The ligand transfer F* + AlCl(CH3)2 → Cl* + AlF(CH3)2, which hands Cl to a top La atom (originally bonded to 9 F) on (0001) LaF₃ surface (1.33 nm² surface cell) was studied in rev-vdW-DF2//r2SCAN+rVV10 (remark: not checked against measurements), where its ΔE_ads before reaction (negative if bound) equals -1.62 eV, its net reaction energy including product desorption, relative to the separated reactants equals -0.35 eV, its ΔE_rxn (separated reactants → adsorbed products, before desorption) equals -2.15 eV and its desorption energy of the product molecule equals 1.81 eV.
Ta incorporated on the In sublattice (Ta(In)) in indium nitride (μi = μi(pure element) for every species) was studied in r2SCAN with HSE06 band edges (remark: an unsure finite-size correction; not checked against measurements), where its formation energy (EF = Eg/2) equals -5.02 eV and its thermodynamically stable charge state at EF = E_VBM + Eg/2 equals 2 e.